Crystal	Space group	System	Theory	Remark	⟨vF⟩ [×10⁵ m/s]
VNbP	Pnma, orthorhombic	r²SCAN meta-GGA geometry, axes labelled c, a, b from longest to shortest	r2SCAN	-	4.11
Rb	Im-3m	r2SCAN structure	PBEsol	-	7.31
Os3MgB4	Cmcm, orthorhombic	r2SCAN cell and atomic positions, with b > c > a	HSE06	-	5.35
Co6MgGe6	P6/mmm, hexagonal	r2SCAN-relaxed structure	LAK	-	5.35
Pd5HgP	P4/mmm	r2SCAN structure	r2SCAN	-	6.62
ψ-In2Au3	-	r2SCAN-relaxed structure	HSE06	the lattice has imaginary phonons at 295 K in one or more functionals	13.5
InNi2Y2	Cmmm, orthorhombic	crystal structure from r2SCAN, cell edges c, a, b in order of increasing length	LAK	-	5.61
NbNiB2	Pnma	r2SCAN structure, axes b < a < c	HSE06	-	4.94
MgLu2Ge2	P4/mbm, tetragonal	r2SCAN-relaxed structure	HSE06	-	6.43
Ga4La3Cl	I4/mcm, tetragonal	r2SCAN-relaxed structure	PBEsol	-	4.27
ZrNi2	Fd-3m	r2SCAN structure	HSE06	the lattice has imaginary phonons at 295 K in one or more functionals	3.55
Ru2BaP2	I4/mmm, tetragonal	r2SCAN-relaxed structure	HSE06	-	6.15
Li2ZnSi	P63/mmc	r2SCAN structure	r2SCAN	-	7.77
Ni12SrB6	R-3m, rhombohedral	r2SCAN-relaxed structure	r2SCAN	-	3.07
Ga4Ni4Ca3	I-43m, cubic	r2SCAN-relaxed structure	r2SCAN	-	3.96
RhSi	Pnma	r2SCAN structure, axes b < a < c	HSE06	-	4.65
Ni2VGa	Fm-3m	r2SCAN structure	HSE06	the lattice has imaginary phonons at 295 K in one or more functionals	4.67
In2RuLi	Fm-3m, cubic	r2SCAN-relaxed structure	LAK	-	7.51
Rh3LuC	Pm-3m, cubic	r2SCAN-relaxed structure	HSE06	-	5.84
Pd6LuNaO8	Pm-3, cubic	r2SCAN-relaxed structure	r2SCAN	it has a gap, or nearly one, in some functional, so may be no metal	2.01
Cu2LiSi	Fm-3m, cubic	r2SCAN-relaxed structure	HSE06	-	13.1
Ru8La3B6	Fmmm, orthorhombic	crystal structure from r²SCAN, cell edges a, b, c in order of increasing length	HSE06	-	3.71
FeB-type titanium monoboride	-	relaxed using the r2SCAN functional, b the shortest axis and a the longest	HSE06	-	5.49
CrB-type YGe	-	crystal structure from r2SCAN, cell edges c, a, b in order of increasing length	HSE06	-	6.44
AlZr2	I4/mcm, tetragonal	r2SCAN-relaxed structure	r2SCAN	-	3.71
Pd4BaB	Pnma, orthorhombic	r²SCAN meta-GGA geometry, axes labelled c, a, b from longest to shortest	r2SCAN+SOC	-	4.87
LaMgRh	Pnma	r2SCAN structure, axes b < a < c	r2SCAN	-	3.52
BaAl2Si2	Cmcm	r2SCAN structure, axes a < c < b	HSE06	-	6.52
Ag2Sr	Imma, orthorhombic	crystal structure from r²SCAN, cell edges a, b, c in order of increasing length	r2SCAN	-	7.86
Ti2AlN	P63/mmc	r2SCAN structure	PBEsol	-	4.04
CaCu5-type Pt5Sr	-	r2SCAN-relaxed structure	HSE06	-	7.22
SnPtY	Pnma, orthorhombic	r²SCAN meta-GGA geometry, axes labelled c, a, b from longest to shortest	PBEsol	-	5.30